An In atom (neighbours O at 2.05, 2.07, 2.18, 2.29 and 2.31 Å; nearest metal Ga at 3.11 Å; 2.08 Å from the defect) at an O vacancy holding one H (charge 0; as H on metal; the missing O was bonded to 1 In, 1 Ga and 2 Zn; nearest metals Ga at 2.0 Å, In at 2.1 Å, Zn at 2.1 Å, Ga at 2.9 Å and Zn at 3.3 Å) in amorphous InGaZnO4 quenched at 3 K/ps was studied in LAK on r2SCAN geometries (remark: not checked against measurements; a learned potential made the glass; the isotropic part lacks core polarization; this form is never the stable one in HSE06), where its isotropic ¹¹⁵In hyperfine coupling equals 601 MHz, its principal ¹¹⁵In hyperfine value (smallest in size) equals 555 MHz, its principal ¹¹⁵In hyperfine value (middle in size) equals 560 MHz and its principal ¹¹⁵In hyperfine value (largest in size) equals 687 MHz. Within HSE06 on r2SCAN geometries, an In atom (neighbours O at 2.05, 2.08, 2.18 and 2.24 Å; H at 2.23 Å; nearest metal In at 3.13 Å; 1.89 Å from the defect) at an O vacancy with one H 3.6 Å away (charge 0; as H on metal; the missing O was bonded to 1 In, 1 Ga and 1 Zn; the metals nearest to the vacant site are In at 1.9 Å, In at 2.0 Å, In at 2.1 Å, In at 3.3 Å and In at 3.8 Å) in a-In–Ga–Zn–O with cation ratio In:Ga:Zn = 2:1:2 (remark: not checked against measurements; a learned potential made the glass; this method's Ga and In couplings were 30 to 70% too small in two measured radicals; the isotropic part lacks core polarization; this form is never the stable one in HSE06) is found to have an isotropic ¹¹⁵In hyperfine coupling of 764 MHz, a principal ¹¹⁵In hyperfine value (smallest in size) of 701 MHz, a principal ¹¹⁵In hyperfine value (middle in size) of 712 MHz and a principal ¹¹⁵In hyperfine value (largest in size) of 879 MHz. An In atom (neighbours O at 2.07, 2.11, 2.21, 2.21 and 2.29 Å; nearest metal Zn at 3.32 Å; 5.21 Å from the defect) at an O vacancy holding one H (charge 0; as H on metal; the missing O was bonded to 2 In, 1 Ga and 1 Zn; nearest metals Zn at 1.9 Å, Ga at 2.0 Å, In at 2.5 Å, In at 3.0 Å and In at 3.6 Å) in amorphous In-Ga-Zn oxide (In:Ga:Zn = 3:2:1) was studied in r2SCAN (remark: not checked against measurements; a learned potential made the glass; it may ionize in a larger cell; this method's Ga and In couplings were 30 to 70% too small in two measured radicals; the isotropic part lacks core polarization; this form is never the stable one in HSE06), where its isotropic ¹¹⁵In hyperfine coupling equals 571 MHz, its principal ¹¹⁵In hyperfine value (smallest in size) equals 564 MHz, its principal ¹¹⁵In hyperfine value (middle in size) equals 565 MHz and its principal ¹¹⁵In hyperfine value (largest in size) equals 583 MHz. Within HSE06 on r2SCAN geometries, the metal with the most spin at an O vacancy holding one H (charge 0; with one electron trapped on metals) in a-In–Ga–Zn–O with cation ratio In:Ga:Zn = 4:1:1 (remark: not checked against measurements; a learned potential made the glass; this method's Ga and In couplings were 30 to 70% too small in two measured radicals; the isotropic part lacks core polarization; such forms are almost never the stable ones; most sites may ionize in a larger cell; some sites aren't minima in HSE06) is found to have an isotropic ¹¹⁵In hyperfine coupling (mean over 5 sites where that is In) of 3039 MHz, an isotropic ¹¹⁵In hyperfine coupling (lowest of 5 sites where that is In) of 1728 MHz, an isotropic ¹¹⁵In hyperfine coupling (highest of 5 sites where that is In) of 4863 MHz and a scatter (1σ) of the isotropic ¹¹⁵In hyperfine coupling (over 5 sites where that is In) of 1316 MHz.